formula	theory	remark	result
amorphous Si0.5C0.5:H (24 at.% H, density 1.773 g/cm³)	r²SCAN+rVV10	a learned potential made the glass; this method failed its lab check; its conductivities tend to be low	vibrational thermal conductivity at 600 K in the Allen–Feldman model 0.743 W/m·K
amorphous Hf-Sc-Si-O-N (cation ratio Hf:Sc:Si = 56:33:11, N/(N+O) = 0.5)	r²SCAN+rVV10	a learned potential made the glass	mean Born effective charge of hafnium 4.69 e; mean Born effective charge of nitrogen -3.17 e; mean Born effective charge of oxygen -2.61 e; mean Born effective charge of scandium 3.69 e; mean Born effective charge of silicon 3.44 e